First-principles data

compound & symmetry & case & theory & remark & phonon thermal conductivity degradation (T = 300 K) [%] & additional thermal resistivity at room temperature [m K/kW] \\
\hline
cubic diindium trioxide & - & lead substituting for indium, C2-symmetric In site, charge +1, no free-carrier scattering, 1e20 defects/cm³ & HSE06 (partly with r2SCAN force constants) + T-matrix and Boltzmann transport & the same calculation in r2SCAN missed its lab check on dopants that give free carriers; the defect's scattering is probably a little low & 7.2 & 6.1 \\
4H-SiC & P63mc & Ir on C's site, 4H polytype, quasi-cubic (k) C site, charge -1, Ir relaxed off the site, no free-carrier scattering, 1e20 defects/cm³, averaged over directions & HSE06 (partly with r2SCAN force constants) + T-matrix and Boltzmann transport & the same calculation in r2SCAN missed its lab check on dopants that give free carriers; the defect's scattering is probably a little low; from a small supercell, whose images affect the defect strongly & 76 & 6.6 \\